Computed values

[DFT-r2SCAN] cubic Ta3Al2C [P4132], carbon interstitial: single-atom carbon binding energy in the host = -2.13 eV, change in cell volume induced by one extra carbon atom = 6.5 Å³, net spin moment change of the simulation cell after inserting one carbon atom = 0.00 Bohr magnetons
[DFT-r2SCAN] MgSi [P21/m], interstitial C: single-atom carbon binding energy in the host = -1.34 eV, change in cell volume induced by one extra carbon atom = 0.2 Å³, net spin moment change of the simulation cell after inserting one carbon atom = 0.00 Bohr magnetons
[DFT-r2SCAN] monoclinic Nb2O3 [C2/c], carbon interstitial (remark: with a doubt in its output): single-atom carbon binding energy in the host = -4.17 eV
[DFT-r2SCAN] zinc-blende GeSi [F-43m], interstitial C: single-atom carbon binding energy in the host = -3.86 eV, change in cell volume induced by one extra carbon atom = 10.3 Å³, net spin moment change of the simulation cell after inserting one carbon atom = 0.00 Bohr magnetons
[r2SCAN+rVV10] tetragonal SrZnBi2 [I4/mmm], carbon interstitial: single-atom carbon binding energy in the host = -3.64 eV, change in cell volume induced by one extra carbon atom = 21.0 Å³, net spin moment change of the simulation cell after inserting one carbon atom = 0.00 Bohr magnetons
[DFT-r2SCAN] Cu4Si [I4/m], interstitial C: single-atom carbon binding energy in the host = -2.71 eV, change in cell volume induced by one extra carbon atom = 10.3 Å³, net spin moment change of the simulation cell after inserting one carbon atom = 0.00 Bohr magnetons
[DFT-r2SCAN] monoclinic Pd6B [C2/c], carbon interstitial: single-atom carbon binding energy in the host = -1.12 eV, change in cell volume induced by one extra carbon atom = 8.1 Å³, net spin moment change of the simulation cell after inserting one carbon atom = 0.00 Bohr magnetons
[DFT-r2SCAN] orthorhombic TaV3C [Pnma], carbon interstitial: single-atom carbon binding energy in the host = 0.84 eV, change in cell volume induced by one extra carbon atom = 6.2 Å³, net spin moment change of the simulation cell after inserting one carbon atom = 0.00 Bohr magnetons
[DFT-r2SCAN] rhombohedral Hf5Al2C3 [R-3m], carbon interstitial: single-atom carbon binding energy in the host = -0.71 eV, change in cell volume induced by one extra carbon atom = 2.8 Å³, net spin moment change of the simulation cell after inserting one carbon atom = 0.00 Bohr magnetons
[DFT-r2SCAN] cubic Y3InN [Pm-3m], carbon interstitial: single-atom carbon binding energy in the host = -0.72 eV, change in cell volume induced by one extra carbon atom = 7.9 Å³, net spin moment change of the simulation cell after inserting one carbon atom = 0.00 Bohr magnetons
[DFT-r2SCAN] rhombohedral Pd4In3 [R-3], carbon interstitial: single-atom carbon binding energy in the host = -3.22 eV, change in cell volume induced by one extra carbon atom = 10.4 Å³, net spin moment change of the simulation cell after inserting one carbon atom = 0.00 Bohr magnetons
[DFT-r2SCAN] monoclinic Hf2Ti3Si4 [P21/c], carbon interstitial: single-atom carbon binding energy in the host = -0.97 eV, change in cell volume induced by one extra carbon atom = 4.3 Å³, net spin moment change of the simulation cell after inserting one carbon atom = 0.00 Bohr magnetons
[r2SCAN+rVV10] orthorhombic CdZn4Te4S [Imm2], carbon interstitial: single-atom carbon binding energy in the host = -4.67 eV, change in cell volume induced by one extra carbon atom = 18.1 Å³, net spin moment change of the simulation cell after inserting one carbon atom = 2 Bohr magnetons
[DFT-r2SCAN] cubic Pt7Au [Fm-3m], carbon interstitial: single-atom carbon binding energy in the host = -1.30 eV, change in cell volume induced by one extra carbon atom = 11.7 Å³, net spin moment change of the simulation cell after inserting one carbon atom = 0.00 Bohr magnetons
[DFT-r2SCAN] Cu7Ge [Fm-3m], interstitial C (remark: sensitive to the k-mesh): single-atom carbon binding energy in the host = -3.04 eV
[DFT-r2SCAN] rhombohedral HgCdTe2 [R3m], carbon interstitial: single-atom carbon binding energy in the host = -5.03 eV, change in cell volume induced by one extra carbon atom = 10.0 Å³, net spin moment change of the simulation cell after inserting one carbon atom = 0.00 Bohr magnetons
[DFT-r2SCAN] tetragonal YTiNi [P4/nmm], carbon interstitial: single-atom carbon binding energy in the host = 0.10 eV, change in cell volume induced by one extra carbon atom = 4.6 Å³, net spin moment change of the simulation cell after inserting one carbon atom = 0.00 Bohr magnetons
[DFT-r2SCAN] monoclinic Ni5Ge3 [C2/c], carbon interstitial: single-atom carbon binding energy in the host = -2.35 eV, change in cell volume induced by one extra carbon atom = 10.7 Å³, net spin moment change of the simulation cell after inserting one carbon atom = 0.00 Bohr magnetons
[DFT-r2SCAN] inverse perovskite Sc3InN, carbon interstitial: single-atom carbon binding energy in the host = -0.53 eV, change in cell volume induced by one extra carbon atom = 6.5 Å³, net spin moment change of the simulation cell after inserting one carbon atom = 0.00 Bohr magnetons
[DFT-r2SCAN] tetragonal Ti4TaC4 [I4/m], carbon interstitial: single-atom carbon binding energy in the host = 2.40 eV, change in cell volume induced by one extra carbon atom = 1.2 Å³, net spin moment change of the simulation cell after inserting one carbon atom = 0.00 Bohr magnetons
[DFT-r2SCAN] α-GaN, carbon interstitial: single-atom carbon binding energy in the host = -5.87 eV, change in cell volume induced by one extra carbon atom = 14.1 Å³, net spin moment change of the simulation cell after inserting one carbon atom = 2 Bohr magnetons